| crystal | symmetry | method | remark | average volume per atom [A^3/atom] |
|---|---|---|---|---|
| CdCo3O4 | Pm | DFT-PBE | not the ground state | 12.9 |